At the r²SCAN level, BaSr2CaO4 (P4/mmm) (remark: doubtful: the cell and its end members may not have kept one structure) shows an E_mix (ref. BaSr3O4 and BaCa3O4, both Pm-3m) of 15.55 meV per atom.